Compound	Space group	experiment	Functional	Computed HISS band gap [eV]	Offset of the lowest direct gap above the band gap calculated with HISS [eV]
chalcopyrite copper gallium disulfide	-	band gap = 2.4 eV (chalcopyrite, direct)	HISS	2.73	0.00
ordered BiIn0.5Al0.5Se3	R3m	-	HISS	1.29	0.07